Computed values

1. Mg5Zn3O8 [R3m], +1% biaxial strain in the (0001) plane, other dimensions held: rigid-ion Morse (force field) energy relative to the unstrained cell 2.376 meV/atom, mean in-plane stress, positive in tension 3.955 GPa
2. trigonal GeSi2 [P3m1, trigonal], -1.6% biaxial strain in the (11-20) plane: DFT-HSE06 calculated band gap 0.83 eV
3. rhombohedral InAlPAs [R3m, rhombohedral], -1% biaxial strain in the (0001) plane: AM05 mean electron mass 0.08 m_e
4. orthorhombic Ag2CuAl [Pmm2, orthorhombic], on the lattice of Ag2CuSn: DFT-PBE density of states within about 0.2 eV of the Fermi level 0.350 states/eV per atom